First-principles data

Ti solute at the Cu Σ5(310)[001] STGB (fcc), substitutional (Cu replaced), solute loading 2.47 atoms per nm² | r²SCAN | d_min(Ti-Cu): 2.63 angstrom | QTAIM (Bader) atomic charge of the Ti solute: 1.46 e | dilation normal to the GB plane relative to the clean GB: 0.05 angstrom